Calculated properties

With HSE06, we obtain for FrVCl3 (P63/mmc) a magnitude of the largest V magnetic moment within atomic spheres of 2.45 Bohr magnetons.
With r²SCAN+rVV10, we obtain for trigonal Ac<sub>6</sub>CdSi<sub>2</sub>S<sub>14</sub> (P3) a main component V<sub>zz</sub> of the EFG tensor at Cd of 1.21 ×10²¹ V/m² and an asymmetry parameter of the electric field gradient at Cd of 0.00.
With r²SCAN, we obtain for LaNiRhSbP (P4/nmm) a worst-axis resistivity scaling figure of merit ρ<sub>0</sub> × λ of 26.7 ×10⁻¹⁶ Ω m².
With r²SCAN+rVV10, we obtain for orthorhombic RbZnPuTe<sub>3</sub> (Cmcm) a Rb 4p electron count per atom (filled states) of 6.0, a centre of gravity of the occupied Rb 4p states with respect to the top of the valence band of -11.59 eV, a Zn 3d electron count per atom (filled states) of 10, a centre of gravity of the occupied Zn 3d states with respect to the top of the valence band of -7.36 eV, a Pu 6d electron count per atom (filled states) of 2.2 and a Pu 5f electron count per atom (filled states) of 5.4.
With r²SCAN+rVV10, we obtain for KBeInI4 (P21/m) a formation energy relative to the convex hull of 10 meV/atom, a cohesion energy of 2.80 eV atom⁻¹, a crystal density of 4.32 g cm⁻³ and an energy of formation including the spin-orbit interaction of -0.889 eV atom⁻¹.
Calculations on KRhGeO4 (Imma) with r²SCAN yield a hole mass along the b-axis of 1.9 m₀ and an a-axis hole mass m<sub>h</sub>,a of 14 m₀.
Calculations on cubic Pb<sub>3</sub>P<sub>2</sub>S<sub>8</sub> (P2<sub>1</sub>3) with r²SCAN+rVV10 yield a Pb 6s electron count per atom (filled states) of 2.0, a centre of gravity of the occupied Pb 6s states with respect to the top of the valence band of -6.62 eV, a Pb 6p electron count per atom (filled states) of 1.4, a P 3p electron count per atom (filled states) of 2.8, a S 3p electron count per atom (filled states) of 4.6 and a centre of gravity of the occupied S 3p states with respect to the top of the valence band of -2.21 eV.
With r²SCAN, we obtain for monoclinic CoPtGe<sub>2</sub> (P2<sub>1</sub>/m) a Co 3d electron count per atom (filled states) of 8.0, a normalized first moment of the occupied Co 3d projected density of states about E<sub>F</sub> of -1.76 eV, a Pt 5d electron count per atom (filled states) of 8.9, a normalized first moment of the occupied Pt 5d projected density of states about E<sub>F</sub> of -4.19 eV, a Ge 4s electron count per atom (filled states) of 1.5 and a normalized first moment of the occupied Ge 4s projected density of states about E<sub>F</sub> of -9.18 eV.
Calculations on CePaCo2P2 (P-3m1) with r²SCAN yield a Ce 5d projected DOS at the Fermi level (states/eV per Ce atom) of 0.23, a Ce 4f projected DOS at the Fermi level (states/eV per Ce atom) of 0.92, a Pa 6d projected DOS at the Fermi level (states/eV per Pa atom) of 0.31, a Pa 5f projected DOS at the Fermi level (states/eV per Pa atom) of 0.45, a Co 3d projected DOS at the Fermi level (states/eV per Co atom) of 0.23 and a P 3p projected DOS at the Fermi level (states/eV per P atom) of 0.069.
Calculations on monoclinic FeInCr<sub>2</sub>O<sub>8</sub> (C2/m) with r²SCAN+U yield a local magnetic moment on Fe of 3.84 Bohr magnetons and a local magnetic moment on Cr of -0.70 Bohr magnetons.
With r²SCAN, we obtain for tetragonal ZrNiZn<sub>5</sub> (P4/mmm) a worst-axis resistivity scaling figure of merit ρ<sub>0</sub> × λ of 15.0 ×10⁻¹⁶ Ω m².
Calculations on Ca3Fe3(AsO4)4 (P21/c) with r²SCAN+U yield a net magnetization of 0.00 μB per atom.
Calculations on hexagonal La<sub>5</sub>Sn<sub>3</sub> (P6<sub>3</sub>/mcm) with r²SCAN yield a d<sub>NN</sub>(La–Sn) of 3.27 Å.
Calculations on Sr3Mo2O7 (Immm) with r²SCAN+U yield a single-crystal elastic constant C44 of 66.5 GPa, a single-crystal elastic constant C55 of 63.8 GPa and a single-crystal elastic constant C66 of 61.0 GPa.
With r²SCAN, we obtain for tetragonal Zr<sub>2</sub>N (P4<sub>2</sub>/mnm) a shear modulus of 71.5 GPa, a Young's modulus (Y) of 190 GPa, a Poisson coefficient of 0.33, a crystal density of 6.74 g cm⁻³, a bulk modulus of elasticity of 184 GPa and a universal elastic anisotropy (A<sub>U</sub>) of 8.2.
With r²SCAN, we obtain for monoclinic LaAs<sub>5</sub> (P2<sub>1</sub>/m) a valence-band separation E<sub>v1</sub> − E<sub>v2</sub> of 0.36 eV.